DFT results

LAK on r2SCAN geometries run on a-In-Ga-O (cation ratio In:Ga = 3:1), In atom (bonded to 5 O; 3.91 Å from the defect) at an O vacancy holding two H (charge 0; as two H on metals; the missing O was bonded to 3 In and 1 Ga; nearest metals In at 2.1 Å, Ga at 2.2 Å, In at 2.3 Å, In at 2.4 Å and In at 3.3 Å) (remark: such values missed their lab check, which had only other elements; a learned potential made the glass) finished: QCC C_Q for In-115 = 225 MHz
r²SCAN run on a-In-Zn-O (cation ratio In:Zn = 1:2), In atom (bonded to 5 O at 2.05 to 2.23 Å), sample 4, generated by quenching, no defect introduced (remark: such values missed their lab check, which had only other elements; a learned potential made the glass; the sign means little, as η is near 1) finished: QCC C_Q for In-115 = -235 MHz, asymmetry parameter of the nuclear quadrupole interaction = 0.91
LAK on r2SCAN geometries run on amorphous mixed oxide of indium, gallium and zinc in the atomic proportions 3:1:1, In atom (neighbours O at 2.04, 2.08, 2.15, 2.32 and 2.37 Å; nearest metal Zn at 3.09 Å; 2.16 Å from the defect) at an O vacancy (charge +2; the missing O was bonded to 4 In; nearest metals In at 2.2 Å, In at 2.4 Å, In at 2.5 Å, In at 2.8 Å and Zn at 3.3 Å) (remark: such values missed their lab check, which had only other elements; a learned potential made the glass; includes a lasting rearrangement of the glass) finished: QCC C_Q for In-115 = -309 MHz, asymmetry parameter of the nuclear quadrupole interaction = 0.64
HSE06 on r2SCAN geometries run on amorphous In-Ga oxide (In:Ga = 1:2), In atom (bonded to 5 O at 2.09 to 2.32 Å), defect-free, quenched sample 5 (remark: such values missed their lab check, which had only other elements; a learned potential made the glass; the sign means little, as η is near 1) finished: QCC C_Q for In-115 = 209 MHz